First-principles data

| crystal | symmetry | functional | calculated energy gap [eV] |
|---|---|---|---|
| Al2GaInSb2As2 | Cm, No. 8 | LAK | 0.83 |